BaMg2P2 (space group P-3m1) | diffusion Monte Carlo on cohesion (with LDA's fixed nodes, against r2SCAN+rVV10) | diffusion Monte Carlo correction to the cohesive energy: -0.26 eV per atom
diaspore (AlO2H) | diffusion Monte Carlo on cohesion (with LDA's fixed nodes, against r2SCAN) | diffusion Monte Carlo correction to the cohesive energy: 0.03 eV per atom
boron subarsenide (B6As) | diffusion Monte Carlo on cohesion (with LDA's fixed nodes, against r2SCAN) | diffusion Monte Carlo correction to the cohesive energy: -0.11 eV per atom
tetragonal Ca2Sr2As2O (space group I4/mmm) | diffusion Monte Carlo on cohesion (with LDA's fixed nodes, against r2SCAN+rVV10) | diffusion Monte Carlo correction to the cohesive energy: -0.29 eV per atom
orthorhombic AlBa4SbO8 (space group Cmmm) | diffusion Monte Carlo on cohesion (with LDA's fixed nodes, against r2SCAN) | diffusion Monte Carlo correction to the cohesive energy: -0.06 eV per atom
monoclinic AlSb2S4Br (space group C2/m) | diffusion Monte Carlo on cohesion (with LDA's fixed nodes, against r2SCAN+rVV10) | diffusion Monte Carlo correction to the cohesive energy: -0.16 eV per atom
monoclinic Rb2TeSe4 (space group C2/m) | diffusion Monte Carlo on cohesion (with LDA's fixed nodes, against r2SCAN+rVV10) | diffusion Monte Carlo correction to the cohesive energy: -0.12 eV per atom
monoclinic ordered Cs0.5Na0.5B5O9H2 (space group Pc) | diffusion Monte Carlo on cohesion (with LDA's fixed nodes, against r2SCAN) | diffusion Monte Carlo correction to the cohesive energy: -0.01 eV per atom
monticellite (CaMgSiO4) (space group Pnma) | diffusion Monte Carlo on cohesion (with LDA's fixed nodes, against r2SCAN) | diffusion Monte Carlo correction to the cohesive energy: -0.01 eV per atom
CaBeSi2As4 (space group I-4) | diffusion Monte Carlo on cohesion (with LDA's fixed nodes, against r2SCAN) | diffusion Monte Carlo correction to the cohesive energy: -0.13 eV per atom
tetragonal ordered BeTe0.5Se0.5 (space group I-42d) | diffusion Monte Carlo on cohesion (with LDA's fixed nodes, against r2SCAN) | diffusion Monte Carlo correction to the cohesive energy: -0.10 eV per atom
hexagonal NaBC (space group P63/mmc) | diffusion Monte Carlo on cohesion (with LDA's fixed nodes, against r2SCAN) | diffusion Monte Carlo correction to the cohesive energy: -0.10 eV per atom
monoclinic Al2CaO4 (space group P21/m) | diffusion Monte Carlo on cohesion (with LDA's fixed nodes, against r2SCAN+rVV10) | diffusion Monte Carlo correction to the cohesive energy: -0.16 eV per atom
trigonal Ba3Si6O12N2 (space group P-3) | diffusion Monte Carlo on cohesion (with LDA's fixed nodes, against r2SCAN) | diffusion Monte Carlo correction to the cohesive energy: -0.02 eV per atom
cubic MgSrBaTeO6 (space group F-43m) | diffusion Monte Carlo on cohesion (with LDA's fixed nodes, against r2SCAN) | diffusion Monte Carlo correction to the cohesive energy: -0.22 eV per atom
triclinic Ba3As2O6 (space group P-1) | diffusion Monte Carlo on cohesion (with LDA's fixed nodes, against r2SCAN) | diffusion Monte Carlo correction to the cohesive energy: -0.04 eV per atom